Computed values

- cubic Rh in Fm-3m, Sn_Rh at the ISF on the (111) plane: PBEsol on r2SCAN geometries (remark: not checked against measurements) segregation energy (on the site nearest the fault plane, negative if bound) -0.109 eV
- gas-phase dissociative electron attachment e⁻ + BH(OtBu) → BH⁻ + OtBu: CCSD(T)//ωB97X-D3(BJ) (remark: not checked against measurements) thermochemical threshold energy at 0 K 4.97 eV
- the reaction cyclo[C(CH2CH3)CH2CH2CH2CH2]* → cyclo[C(CH2CH3)CH2CH2CH2CH]* + H* on Ni(111): rev-vdW-DF2 (remark: not checked against measurements) reaction energy (each species adsorbed separately) -0.63 eV
- gaseous AsO2I, name: iododioxoarsenic: ωB97X-D3(BJ) harmonic wavenumber (mode 1 of 6 in ascending order) 172 cm-1, harmonic wavenumber (mode 2 of 6 in ascending order) 224 cm-1, harmonic wavenumber (mode 3 of 6 in ascending order) 238 cm-1, harmonic wavenumber (mode 4 of 6 in ascending order) 342 cm-1, harmonic wavenumber (mode 5 of 6 in ascending order) 995 cm-1, harmonic wavenumber (mode 6 of 6 in ascending order) 1099 cm-1
- gas-phase dissociation MoCl5(OMe2)⁺ → MoCl4(OMe2) + Cl⁺: ωB97M-V//ωB97X-D3(BJ) (remark: not checked against measurements; far from the other functionals) dissociation energy at 0 K 5.64 eV
- aqueous conversion of [Cu(C2H2O2S)(H2O)3] (square pyramidal, doublet, ligand bound by 1 carboxyl O and 1 thiol S) to [Cu(C2H2O2S)(H2O)2] (square planar, doublet, ligand bound by 1 carboxyl O and 1 thiol S), balanced by liquid water; ligand, in any protonation state: thioglycolate: PBE0-D3(BJ)/SMD//B3LYP-D4 with no outer waters (remark: not checked against measurements) standard Gibbs energy change at 25 °C -3.0 kJ/mol
- BaCu8P4 in I4/m, r2SCAN structure: hybrid DFT (HSE06) ballistic conductance per area (across the (001) plane) 0.483 ×10¹⁵ S/m², ballistic conductance per area (across the (100) plane) 0.251 ×10¹⁵ S/m², ballistic conductance per area (across the (110) plane) 0.255 ×10¹⁵ S/m², ballistic conductance per area (across the (101) plane) 0.466 ×10¹⁵ S/m², ballistic conductance per area (across the (111) plane) 0.452 ×10¹⁵ S/m²
- elementary step TiI2* → TiI* + I* on the Al-terminated (110) surface of γ-TiAl: r2SCAN+rVV10//rev-vdW-DF2 (remark: the same calculation in rev-vdW-DF2 missed its lab check; the energy of spin polarization is rev-vdW-DF2's; the slab's lower magnetic state isn't used) activation barrier from the adsorbed reactant 0.85 eV
- clean ruthenium (0001) surface, bis(2,4-dimethylpentadienyl)ruthenium adsorbed on a full inhibitor layer of aniline (bound by aniline → C6H6N* + ½ H2; 1.9 per nm²), less one molecule per cell,, surface cell area 1.57 nm², p = 10 Pa: transition-state theory on optB88-vdW//r2SCAN+rVV10 (remark: not checked against measurements; with estimated vibrations) log10 of the equilibrium fractional coverage by the intact molecule, ignoring reactions (250 °C) 0.0
- clean (110)-oriented NiAl surface, C atom (bonded to 2 Ni and 3 Al of the surface) of reacted CF (split into C (on Al and Ni) and F (on Al)), coverage 1.08 × 10¹⁴ cm⁻²: r2SCAN on r2SCAN+rVV10 geometries (remark: other products may be lower) Bader charge of C (ground state) -1.85 e, Bader charge of C (with the core hole, counting its charge) -1.86 e, adsorbate's gain of Bader electrons with the core hole (which overstates the charge transfer) 1.02
- the gas-phase silylation AlH(CH3)2 + Si2H6 → Al(SiH3)(CH3)2 + SiH4: ωB97X-D3(BJ) activation entropy at 298 K and 1 bar (from separated reactants, singlet path) -170.0 J/(mol K), zero-point contribution to the activation enthalpy (from separated reactants, singlet path) 12.5 kJ/mol
- gaseous NiOBr, name: bromooxonickel: ωB97M-V//ωB97X-D3(BJ) (remark: not checked against measurements) adiabatic ionization energy (the cation is rearranged) 9.81 eV, vertical electron affinity 3.38 eV, adiabatic electron affinity 3.37 eV, anion vertical detachment energy 3.44 eV